First-principles data

[HSE06 on r²SCAN geometries] amorphous InGaO_x (In/Ga = 1/5), O atom (bonded to 1 In and 2 Ga; 3.82 Å from the defect) at an O vacancy holding two H (charge +2; as one H on metal and a hydroxyl; the missing O was bonded to 1 In and 2 Ga; nearest metals Ga at 1.8 Å, Ga at 1.9 Å, In at 2.5 Å, Ga at 3.2 Å and Ga at 3.6 Å) (remark: such values missed their lab check; a learned potential made the glass): ¹⁷O C_Q = 5.37 MHz
[B3LYP-D4/C-PCM with 12 explicit outer waters] aqueous [WF5(OH)]⁻, octahedral, doublet (remark: a species often fell apart among outer waters): av. W–F bond distance = 1.932 angstrom, average W–OH bond length = 1.906 angstrom, number of hydrogen bonds donated to outer-sphere water molecules = 1, hydrogen-bond number N_HB (donor: outer waters, acceptor: solute) = 6